Calculated properties

DFT (PBEsol) predicts that WMoGe$_{4}$ (tungsten molybdenum germanide) (Cmmm, No. 65) has an electron-phonon coupling constant λ of 0.312 and an average distance an electron travels between collisions at 300 K of 9.567 nm. r2SCAN meta-GGA gives AlCV$_{2}$ MAX phase (P6$_{3}$/mmc, No. 194) (-1% isotropic strain within the (10$\bar{1}$0) plane) an electron-phonon coupling constant λ of 0.333 and an average distance an electron travels between collisions at 300 K of 7.301 nm.